Calculated properties

r²SCAN+U ΔSCF gives NaLiSe [P6$_3$/mmc, no. 194] a Stokes shift of divalent europium of 0.22 eV and a depth of the Eu²⁺ 5d level below the conduction band minimum of 0.46 eV.

r²SCAN+U ΔSCF gives K$_3$B$_6$O$_{10}$Br [R3m, no. 160] a Stokes shift of divalent europium of 0.37 eV and a depth of the Eu²⁺ 5d level below the conduction band minimum of 1.51 eV.